Simulation summary

Formula & Space group & Case & Functional & Theoretical energy gap [eV] & lab value \\
\hline
γ-molybdenum monocarbide & - & (0001) biaxial strain, ε = -0.75% & PBEsol+DMFT & 0.0 & unstrained MoC (phase not stated): band gap = 0 eV (a metal, no gap) \\
Ti2CoRuSi2 & R3m & - & HISS & 0.0 & - \\